formula  space group  case  theory  result  lab value
CdI2-type NiO2  -  Sn_Ni, 1 out of 9  HSE06+D3(BJ)  calculated widest gap in the density of states around E_F 2.386 eV; calculated highest occupied to lowest unoccupied eigenvalue gap 2.386 eV  -
rock salt SrS  -  neutral V_Sr, calculated in a cell of 32 atoms  HSE  calculated widest gap in the density of states around E_F 3.258 eV; calculated highest occupied to lowest unoccupied eigenvalue gap 0.000 eV; net magnetic moment of the simulation cell (spin only) 2 μB; highest spin magnetic moment among all atomic sites 0.172 μB  undoped SrS (rock salt, Fm-3m): band gap = 4.3 eV (indirect)
KCr5Se8  C2/m  -  HSE03  calculated widest gap in the density of states around E_F 0.780 eV; calculated highest occupied to lowest unoccupied eigenvalue gap 0.780 eV; highest spin magnetic moment among all atomic sites 3.159 μB  -
CaLa2RuO6  P2_1/c, no. 14  -  optB88-vdW  calculated widest gap in the density of states around E_F 1.590 eV; calculated highest occupied to lowest unoccupied eigenvalue gap 0.000 eV  -